Calculated properties

With DFT-LDA, we obtain for Sn2Pb2S2TeSe (space group Pm) an incompressibility of 36 GPa.
Calculations on AgCdLa<sub>4</sub>Mg<sub>6</sub> (space group Fmm2, orthorhombic) with r²SCAN yield a calculated VBM–CBM gap of 0.00 eV.
With GGA-PBEsol, we obtain for Rh<sub>6</sub>Lu<sub>2</sub>YCa<sub>3</sub> (space group Cmmm, orthorhombic) an average DOS within approximately ±0.4 eV of the Fermi level of 0.381 states/eV per atom.
Calculations on MnRh2Sn (space group I4/mmm) with PBEsol+SOC yield an average DOS within approximately ±0.4 eV of the Fermi level of 0.350 states/eV per atom, a highest spin magnetic moment among all atomic sites of 3.731 μ_B and a maximum absolute site-resolved orbital moment m<sub>orb</sub> of 0.027 μ_B.